Simulation summary

## PdGe2Si21O48(100) slab (C2, No. 5)
r2SCAN results
E_vac − E_VBM: 6.9 eV

## Ni3Mg2Si Laves phase(12-32) slab, spin-paired calculation
r2SCAN+rVV10 results
surface energy per unit area: 2.2 J m⁻²

## Mo2Nb2C3 (C2/m, No. 12)
r2SCAN results
G-modulus: 124 GPa
tensile modulus: 314 GPa

## BeCd3S4 (Pmn2_1, No. 31)
r2SCAN+rVV10 results
density: 4.52 g/cc
energy above the lowest-energy combination of other phases: 19 meV per atom
atomization energy per atom: 3.40 eV/atom

## Pd2ZrGa (Fm-3m)
r2SCAN results
ΔHf: -0.7 eV/atom

## zirconium digermanide (ZrGe2) (Cmcm, No. 63), (021) slab
r2SCAN results
remark: on (021), O next to Zr, H to Ge
r2SCAN E_act for H2O_ads dissociation: 0.51 eV
E_ads(dissociated H2O, adjacent fragments, r2SCAN): -0.65 eV
DFT-r2SCAN transition-state energy for bond cleavage in H2O: -0.116 eV

## Ag7CoCr8Zr8S32 (Fmm2)
r2SCAN results
remark: the magnetic order is undecided
total magnetic moment per atom: 0.0 μ_B/atom

## MoSI (F-43m, No. 216)
r2SCAN results
ΔHf: -0.7 eV/atom

## In4Sb3As (P-43m), interstitial Sb
a hydrogen-like model (on r2SCAN+rVV10's band mass) results
remark: a hydrogen-like estimate
donor level below the CBM (HSE06): 0.00 eV
depth of the deepest CTL from the closest band edge (HSE06 hybrid functional): 0.03 eV

## HfZr3C2 (P-3m1), no spin
r2SCAN results
volume per atom: 17 Å^3/atom

## MoZnN2 (P6_3mc, No. 186)
r2SCANh results
calculated bandgap: 0.6 eV

## SnNi2Pu2(201) slab (P4/mbm, No. 127)
RPBE results
DFT-RPBE adsorption energy E_ads of H: -0.40 eV